Relaxed structures from a DFT study of the aqueous cleavage of the Si-N bond of Si(OH)3-NHSiH3 (a cluster model of silicon nitride) by HF; 2 further explicit waters

They can include metastable forms and fragments. Learned potentials proposed many of the starting structures.

The reactants' complex (1 F, 12 H, 1 N, 5 O and 2 Si atoms, singlet), relaxed in B3LYP-D4 in a continuum of water:
21
pbc="F F F"
O -1.258 0.936 0.888
Si -0.681 1.468 -0.57
O -1.475 0.858 -1.857
O -0.988 3.076 -0.726
N 0.959 1.011 -0.552
Si 2.051 0.682 0.757
F -1.057 -1.751 -2.348
O 0.095 -2.743 -0.501
O -0.96 -1.685 1.689
H -2.082 1.316 1.23
H -1.354 -0.097 -2.059
H -0.566 3.681 -0.098
H 1.037 -2.511 -0.525
H 2.164 -0.77 1.057
H 1.575 1.374 1.977
H 3.403 1.175 0.393
H 1.383 0.939 -1.48
H -1.081 -0.732 1.469
H -0.261 -2.352 0.353
H -0.544 -2.179 -1.547
H -0.36 -1.695 2.451

The products' complex (1 F, 12 H, 1 N, 5 O and 2 Si atoms, singlet), relaxed in B3LYP-D4 in a continuum of water:
21
pbc="F F F"
O -1.836 -0.337 1.478
Si -0.409 -0.26 0.713
O 0.618 -1.235 1.484
O -0.475 -0.598 -0.873
N 3.194 -1.282 0.619
Si 3.648 0.245 -0.111
F 0.141 1.265 0.845
O -3.981 0.676 0.135
O -2.468 0.598 -2.203
H -2.643 0.025 1.034
H 1.582 -1.264 1.178
H -1.168 -0.141 -1.427
H 3.74 -1.539 1.447
H 3.538 1.285 0.937
H 5.028 0.261 -0.664
H 2.69 0.511 -1.209
H -4.777 0.119 0.139
H -4.279 1.544 0.453
H 3.212 -2.084 -0.017
H -3.098 0.716 -1.455
H -2.257 1.496 -2.501

An intermediate (1 F, 12 H, 1 N, 5 O and 2 Si atoms, singlet), relaxed in B3LYP-D4 in a continuum of water:
21
pbc="F F F"
O 0.086 -1.375 0.634
Si -0.389 -1.157 -0.964
O -1.997 -1.303 -1.384
O 0.705 -0.539 -2.058
N -0.797 0.695 -0.466
Si -1.689 0.979 1.075
F -0.037 -2.781 -1.365
O 1.688 2.183 -0.021
O 2.271 0.044 1.599
H 1.483 -0.48 1.326
H -2.248 -2.183 -1.697
H 1.174 -1.212 -2.573
H -1.313 1.107 -1.251
H -0.692 1.078 2.157
H -2.417 2.259 0.928
H -2.64 -0.124 1.302
H 0.311 -2.291 0.858
H 0.094 1.232 -0.425
H 2.283 2.152 -0.785
H 2.121 0.254 2.533
H 2.003 1.462 0.578
